{"compound": "aqueous cleavage of the Si-N bond of Si(SiH3)2(NH2)-NHSiH3 (a cluster model of silicon-rich nitride) by water", "system": "associative pathway in pure water, 3 extra explicit H2O", "method": "r2SCAN-D4/SMD//B3LYP-D4", "remark": "this method missed its lab check; ωB97M-V's Si-N barriers are far below those from measured etch rates", "largest free energy barrier at 25 °C measured from the reactants or any preceding minimum [kJ mol⁻¹]": 64.0, "base-10 logarithm of the per-bond Eyring rate (s⁻¹) in neat water at 25 °C": 1.6}
{"compound": "aqueous cleavage of the Si-O bond of Si(CH3)(OH)2-OSiH3 (a cluster model of a low-k organosilicate) by acetic acid", "system": "with 3 extra explicit water molecules and 1 M etchant, via an associative route", "method": "LC-ωPBE-D3(BJ)/SMD//B3LYP-D4", "remark": "this method missed its lab check", "largest free energy barrier at 25 °C measured from the reactants or any preceding minimum [kJ mol⁻¹]": 86.0, "log10 of the per-bond transition state theory rate in s⁻¹ at 25 °C in 1 M etchant": -2.3}
{"compound": "the aqueous cleavage of the Si-H bond of Si(OH)3-H by water (helped by NH3)", "system": "3 further explicit waters, etchant at 1 mol/L, associative path", "method": "LC-ωPBE-D3(BJ)/SMD//B3LYP-D4", "remark": "this method missed its lab check", "largest free energy barrier at 25 °C measured from the reactants or any preceding minimum [kJ mol⁻¹]": 78.3, "log10 of the per-bond transition state theory rate in s⁻¹ at 25 °C in 1 M etchant": -0.9}
{"compound": "Si(OH)3-GeH3 Si-Ge bond oxidation by peracetic acid (PAA) with HF in water, cluster model of SiGe", "system": "1 mol dm⁻³ preassociated etchant, 3 further water molecules treated explicitly, oxidation in more than one elementary step", "method": "PBE0-D3(BJ)/SMD//B3LYP-D4", "remark": "this method missed its lab check; ωB97M-V's barriers for Ge and SiGe are far above those from measured etch rates", "largest free energy barrier at 25 °C measured from the reactants or any preceding minimum [kJ mol⁻¹]": 73.5, "log10 of the Eyring rate constant per bond (s⁻¹) at 25 °C and 1 M preassociated etchant": -0.1}
{"compound": "F⁻-induced cleavage of the Si-C bond of Si(OH)3-CH2F in water (cluster model of an as-deposited or plasma-treated low-k film)", "system": "with 3 extra explicit water molecules and 1 M etchant, via an associative route", "method": "PBE0-D3(BJ)/SMD//B3LYP-D4", "remark": "this method missed its lab check", "largest free energy barrier at 25 °C measured from the reactants or any preceding minimum [kJ mol⁻¹]": 134.2, "log10 of the per-bond transition state theory rate in s⁻¹ at 25 °C in 1 M etchant": -10.7}
{"compound": "the aqueous cleavage of the Ga-As bond of Ga(OH)2(H2O)-AsH2 (a cluster model of GaAs) by acetic acid", "system": "3 further explicit waters, etchant at 1 mol/L, a path on which the metal first binds the new group", "method": "r2SCAN-D4/SMD//B3LYP-D4", "remark": "this method missed its lab check; the metal has fewer neighbors than in many solids, so may react far more easily than its film; the metal may hold too few waters; ωB97M-V's barriers on metals are below measured ones", "largest free energy barrier at 25 °C measured from the reactants or any preceding minimum [kJ mol⁻¹]": 64.8, "log10 of the per-bond transition state theory rate in s⁻¹ at 25 °C in 1 M etchant": 1.4}
{"compound": "aqueous-phase scission of the aluminum–arsenic bond in AlCl2(H2O)-AsH2 (a molecular model for AlAs) by H3PO4", "system": "explicit solvation by 3 further H2O, 1 mol dm⁻³ etchant, mechanism in which the metal first coordinates the new ligand", "method": "ωB97M-V/SMD//B3LYP-D4", "remark": "this method missed its lab check; the metal has fewer neighbors than in many solids, so may react far more easily than its film; the metal may hold too few waters; ωB97M-V's barriers on metals are below measured ones", "largest free energy barrier at 25 °C measured from the reactants or any preceding minimum [kJ mol⁻¹]": 51.2, "log10 of the per-bond transition state theory rate in s⁻¹ at 25 °C in 1 M etchant": 3.8}
{"compound": "Al–O bond cleavage by HBr in the aluminum silicate cluster model Al(OH)2(H2O)-OSi(OH)3 in aqueous solution", "system": "reactants plus 3 explicit H2O, preformed etchant complex conc. 1 M, incoming group attaches to the metal first", "method": "LC-ωPBE-D3(BJ)/SMD//B3LYP-D4", "remark": "this method missed its lab check; the metal has fewer neighbors than in many solids, so may react far more easily than its film; the metal may hold too few waters; ωB97M-V's barriers on metals are below measured ones; forms with a further bridge, which can be much lower, were left out", "largest free energy barrier at 25 °C measured from the reactants or any preceding minimum [kJ mol⁻¹]": 62.8, "log10 of the Eyring rate constant per bond (s⁻¹) at 25 °C and 1 M preassociated etchant": 1.8}
{"compound": "the aqueous cleavage of the Hf-O bond of Hf(OH)3-OHf(OH)3 (a cluster model of HfO2) by F⁻", "system": "6 further explicit waters, etchant at 1 mol/L, a path on which the metal first binds the new group", "method": "ωB97M-V/C-PCM//B3LYP-D4", "remark": "this method missed its lab check; the metal has fewer neighbors than in many solids, so may react far more easily than its film; the metal may hold too few waters; ωB97M-V's barriers on metals are below measured ones; forms with a further bridge, which can be much lower, were left out", "largest free energy barrier at 25 °C measured from the reactants or any preceding minimum [kJ mol⁻¹]": 47.1, "log10 of the per-bond transition state theory rate in s⁻¹ at 25 °C in 1 M etchant": 4.5}
{"compound": "oxidation of the Si-Si bond in the silicon cluster model Si(SiH3)3-SiH3 by aqueous H2O2/NH3", "system": "1 mol dm⁻³ preassociated etchant, 3 further water molecules treated explicitly, oxidation in more than one elementary step", "method": "PBE0-D3(BJ)/SMD//B3LYP-D4", "remark": "this method missed its lab check", "largest free energy barrier at 25 °C measured from the reactants or any preceding minimum [kJ mol⁻¹]": 68.6, "log10 of the Eyring rate constant per bond (s⁻¹) at 25 °C and 1 M preassociated etchant": 0.8}
{"compound": "aqueous oxidation of the Si-H bond of Si-H on the dimer of a nine-atom cage cut from Si(100) and capped with H (a cluster model of silicon) by ClO⁻", "system": "with 3 extra water molecules treated explicitly, 1 mol L⁻¹ etchant, oxidation via a multistep mechanism", "method": "ωB97M-V/C-PCM//B3LYP-D4", "remark": "this method missed its lab check; only the oxidant's O transfer was searched, and its Cl transfer may be much faster", "largest free energy barrier at 25 °C measured from the reactants or any preceding minimum [kJ mol⁻¹]": 87.9, "log10 of the per-bond transition state theory rate in s⁻¹ at 25 °C in 1 M etchant": -2.6}
{"compound": "HF2⁻ attack on cluster-modeled low-k organosilicate (Si(CH3)(OH)2-OSiH3) in water with Si-O bond rupture", "system": "with 2 extra explicit water molecules and 1 M etchant, via an associative route", "method": "LC-ωPBE-D3(BJ)/SMD//B3LYP-D4", "remark": "this method missed its lab check", "largest free energy barrier at 25 °C measured from the reactants or any preceding minimum [kJ mol⁻¹]": 61.9, "log10 of the per-bond transition state theory rate in s⁻¹ at 25 °C in 1 M etchant": 2.0}
{"compound": "H2O2/NH3 oxidation of the Ge-Ge bond in Ge(OH)3-GeH3, a cluster model of germanium, in water", "system": "1 mol dm⁻³ preassociated etchant, 3 further water molecules treated explicitly, oxidation in more than one elementary step", "method": "PBE0-D3(BJ)/SMD//B3LYP-D4", "remark": "this method missed its lab check; ωB97M-V's barriers for Ge and SiGe are far above those from measured etch rates", "largest free energy barrier at 25 °C measured from the reactants or any preceding minimum [kJ mol⁻¹]": 87.4, "log10 of the Eyring rate constant per bond (s⁻¹) at 25 °C and 1 M preassociated etchant": -2.5}
{"compound": "the aqueous cleavage of the B-O bond of [B(OH)3-OSiH3]⁻ (a cluster model of borosilicate glass) by HF", "system": "3 further explicit waters, etchant at 1 mol/L, dissociative path", "method": "ωB97M-V/C-PCM//B3LYP-D4", "remark": "this method missed its lab check", "largest free energy barrier at 25 °C measured from the reactants or any preceding minimum [kJ mol⁻¹]": 37.9, "log10 of the per-bond transition state theory rate in s⁻¹ at 25 °C in 1 M etchant": 6.2}
{"compound": "aqueous cleavage of the Si-Si bond of Si(OH)F-Si on an edge of a ten-atom cage cut from silicon and capped with H, as on a (100) face (a cluster model of silicon) by acid hydrolysis with H3O⁺", "system": "3 further explicit waters, etchant at 1 mol/L, a second alternative to the lowest path found, direct path with no adduct", "method": "LC-ωPBE-D3(BJ)/SMD//B3LYP-D4", "remark": "this method missed its lab check; probably too high, as the hydronium must stay beside the bond", "largest free energy barrier at 25 °C measured from the reactants or any preceding minimum [kJ mol⁻¹]": 144.0}
{"compound": "aqueous etch step in which H2O cleaves the Si-Si bond of SiF3-Si(SiH3)2GeH3 (cluster model of SiGe)", "system": "+3 explicit H2O, pure H2O, associative, not the lowest path found", "method": "r2SCAN-D4/SMD//B3LYP-D4", "remark": "this method missed its lab check", "largest free energy barrier at 25 °C measured from the reactants or any preceding minimum [kJ mol⁻¹]": 64.4}
{"compound": "aqueous reaction in which H2SO5 oxidizes the silicon–silicon bond of SiH(OH)-Si on an edge of the hydrogen-capped ten-silicon cage representing the silicon (100) face", "system": "1 mol dm⁻³ preassociated etchant, 3 further water molecules treated explicitly, oxidation in more than one elementary step", "method": "ωB97M-V/SMD//B3LYP-D4", "remark": "this method missed its lab check", "largest free energy barrier at 25 °C measured from the reactants or any preceding minimum [kJ mol⁻¹]": 104.0, "log10 of the Eyring rate constant per bond (s⁻¹) at 25 °C and 1 M preassociated etchant": -5.4}
{"compound": "the aqueous cleavage of the Si-O bond of Si(OH)3-OH by water (helped by H2SO4)", "system": "3 further explicit waters, etchant at 1 mol/L, its parts already together, an alternative to the lowest path found, associative path", "method": "PBE0-D3(BJ)/SMD//B3LYP-D4", "remark": "this method missed its lab check", "largest free energy barrier at 25 °C measured from the reactants or any preceding minimum [kJ mol⁻¹]": 64.4}
{"compound": "Si-O hydrolysis of Si(OH)3-OSn(OH)3 (Sn silicate cluster) aided by H3PO4(aq)", "system": "extra explicit waters: 3, etchant: 1 M, mechanism: associative, path: alternative to the lowest found", "method": "PBE0-D3(BJ)/SMD//B3LYP-D4", "remark": "this method missed its lab check; the metal has fewer neighbors than in many solids, so may react far more easily than its film; the metal may hold too few waters; forms with a further bridge, which can be much lower, were left out", "largest free energy barrier at 25 °C measured from the reactants or any preceding minimum [kJ mol⁻¹]": 68.7}
{"compound": "aqueous-phase scission of the aluminum–nitrogen bond in Al(NH2)2(NH3)-NHAl(NH2)2(NH3) (a molecular model for AlN) by HF", "system": "explicit solvation by 3 further H2O, 1 mol dm⁻³ etchant, mechanism in which the metal first coordinates the new ligand", "method": "LC-ωPBE-D3(BJ)/SMD//B3LYP-D4", "remark": "this method missed its lab check; the metal has fewer neighbors than in many solids, so may react far more easily than its film; the metal may hold too few waters; ωB97M-V's barriers on metals are below measured ones; forms with a further bridge, which can be much lower, were left out", "largest free energy barrier at 25 °C measured from the reactants or any preceding minimum [kJ mol⁻¹]": 49.8, "log10 of the per-bond transition state theory rate in s⁻¹ at 25 °C in 1 M etchant": 4.1}
{"compound": "the aqueous oxidation of the Si-Si bond of Si(OH)2-Si on an edge of a ten-atom cage cut from silicon and capped with H, as on a (100) face (a cluster model of silicon) by H2O2 with HF", "system": "3 further explicit waters, etchant at 1 mol/L, its parts already together, multistep oxidation", "method": "ωB97M-V/C-PCM//B3LYP-D4", "remark": "this method missed its lab check", "largest free energy barrier at 25 °C measured from the reactants or any preceding minimum [kJ mol⁻¹]": 90.5, "log10 of the Eyring rate constant per bond (s⁻¹) at 25 °C and 1 M preassociated etchant": -3.1}
{"compound": "Si-N bond breaking by acid hydrolysis (H3O⁺ in water, Si3N4 cluster model Si(OH)3-NHSiH3)", "system": "with 6 extra explicit water molecules and 1 M etchant, via an associative route", "method": "ωB97M-V/C-PCM//B3LYP-D4", "remark": "this method missed its lab check; ωB97M-V's Si-N barriers are far below those from measured etch rates", "largest free energy barrier at 25 °C measured from the reactants or any preceding minimum [kJ mol⁻¹]": 33.6, "log10 of the per-bond transition state theory rate in s⁻¹ at 25 °C in 1 M etchant": 6.9}
{"compound": "the aqueous cleavage of the Al-O bond of Al(OH)2(H2O)-OAl(OH)2(H2O) (a cluster model of Al2O3) by H2PO4⁻", "system": "3 further explicit waters, etchant at 1 mol/L, an alternative to the lowest path found, a path on which the metal first binds the new group", "method": "LC-ωPBE-D3(BJ)/SMD//B3LYP-D4", "remark": "this method missed its lab check; the metal has fewer neighbors than in many solids, so may react far more easily than its film; the metal may hold too few waters; ωB97M-V's barriers on metals are below measured ones; forms with a further bridge, which can be much lower, were left out", "largest free energy barrier at 25 °C measured from the reactants or any preceding minimum [kJ mol⁻¹]": 32.1}
{"compound": "aqueous oxidation of the Si-Si bond of Si(OH)-Si at a corner of a ten-atom cage cut from silicon and capped with H, as on a (111) face (a cluster model of silicon) by peracetic acid with HF", "system": "1 mol dm⁻³ preassociated etchant, 3 further water molecules treated explicitly, oxidation in more than one elementary step", "method": "r2SCAN-D4/SMD//B3LYP-D4", "remark": "this method missed its lab check", "largest free energy barrier at 25 °C measured from the reactants or any preceding minimum [kJ mol⁻¹]": 67.3, "log10 of the Eyring rate constant per bond (s⁻¹) at 25 °C and 1 M preassociated etchant": 1.0}
{"compound": "oxidative reaction of CH3C(O)OOH with the Si–Si linkage of the silicon model cluster Si(OH)3–SiH2OH in aqueous medium", "system": "with 3 extra water molecules treated explicitly, 1 mol L⁻¹ etchant, oxidation via a multistep mechanism", "method": "ωB97M-V/C-PCM//B3LYP-D4", "remark": "this method missed its lab check; a lower path may exist", "largest free energy barrier at 25 °C measured from the reactants or any preceding minimum [kJ mol⁻¹]": 98.2, "log10 of the per-bond transition state theory rate in s⁻¹ at 25 °C in 1 M etchant": -4.4}
{"compound": "solution-phase oxidation by HO2⁻ of the Si–Si linkage in Si(OH)3–Si(SiH3)3 (a cluster mimicking silicon, with water as solvent)", "system": "with 3 extra water molecules treated explicitly, 1 mol L⁻¹ etchant, oxidation via a multistep mechanism", "method": "ωB97M-V/C-PCM//B3LYP-D4", "remark": "this method missed its lab check", "largest free energy barrier at 25 °C measured from the reactants or any preceding minimum [kJ mol⁻¹]": 39.5, "log10 of the per-bond transition state theory rate in s⁻¹ at 25 °C in 1 M etchant": 5.9}
{"compound": "Ge-N bond-breaking reaction in wet etching of an oxidized germanium nitride surface (modeled as the cluster GeF3-NH2) by aqueous OH⁻", "system": "with 3 extra explicit water molecules and 1 M etchant, via an associative route", "method": "ωB97M-V/SMD//B3LYP-D4", "remark": "this method missed its lab check", "largest free energy barrier at 25 °C measured from the reactants or any preceding minimum [kJ mol⁻¹]": 45.6, "log10 of the per-bond transition state theory rate in s⁻¹ at 25 °C in 1 M etchant": 4.8}
{"compound": "aqueous-phase Si–N bond breaking by H3PO4 in silicon nitride modeled by the Si(NHSiH3)2(NH2)-NH2 cluster", "system": "with 3 extra explicit water molecules and 1 M etchant, via an associative route", "method": "PBE0-D3(BJ)/SMD//B3LYP-D4", "remark": "this method missed its lab check; rough, as its top isn't a saddle; ωB97M-V's Si-N barriers are far below those from measured etch rates", "largest free energy barrier at 25 °C measured from the reactants or any preceding minimum [kJ mol⁻¹]": 24.6, "log10 of the per-bond transition state theory rate in s⁻¹ at 25 °C in 1 M etchant": 8.5}
{"compound": "the aqueous cleavage of the Si-Si bond of SiF3-Si(GeH3)3 (a cluster model of SiGe) by OH⁻", "system": "3 further explicit waters, etchant at 1 mol/L, an alternative to the lowest path found, associative path", "method": "PBE0-D3(BJ)/SMD//B3LYP-D4", "remark": "this method missed its lab check", "largest free energy barrier at 25 °C measured from the reactants or any preceding minimum [kJ mol⁻¹]": 45.7}
{"compound": "F⁻-mediated splitting of ScCl2(H2O)-NHSc(OH)2(H2O) (ScN model cluster) at its Sc–N bond under aqueous conditions", "system": "explicit solvation by 3 further H2O, 1 mol dm⁻³ etchant, mechanism in which the metal first coordinates the new ligand", "method": "LC-ωPBE-D3(BJ)/SMD//B3LYP-D4", "remark": "this method missed its lab check; the metal has fewer neighbors than in many solids, so may react far more easily than its film; the metal may hold too few waters; ωB97M-V's barriers on metals are below measured ones; forms with a further bridge, which can be much lower, were left out", "largest free energy barrier at 25 °C measured from the reactants or any preceding minimum [kJ mol⁻¹]": 59.1, "log10 of the per-bond transition state theory rate in s⁻¹ at 25 °C in 1 M etchant": 2.4}
{"compound": "aqueous cleavage of the Si-C bond of SiF3-C≡CH (a cluster model of a low-k film, as made or after a plasma) by acid hydrolysis with H3O⁺", "system": "extra explicit waters: 3, etchant: 1 M, mechanism: associative, path: alternative to the lowest found", "method": "r2SCAN-D4/SMD//B3LYP-D4", "remark": "this method missed its lab check; probably too high, as the hydronium must stay beside the bond", "largest free energy barrier at 25 °C measured from the reactants or any preceding minimum [kJ mol⁻¹]": 109.3}
{"compound": "wet-chemical Ge-Si bond oxidation in native-oxide-capped SiGe (cluster model Ge(OSiH3)3-SiH3) by aqueous HO2⁻", "system": "with 3 extra water molecules treated explicitly, 1 mol L⁻¹ etchant, oxidation via a multistep mechanism", "method": "LC-ωPBE-D3(BJ)/SMD//B3LYP-D4", "remark": "this method missed its lab check; another path, with a much lower barrier, may be taken instead; ωB97M-V's barriers for Ge and SiGe are far above those from measured etch rates", "ΔG‡ at 25 °C (maximum rise in G from the reactants or any prior on- or off-path minimum) [kJ mol⁻¹]": 83.3, "log10 of the per-bond transition state theory rate in s⁻¹ at 25 °C in 1 M etchant": -1.8}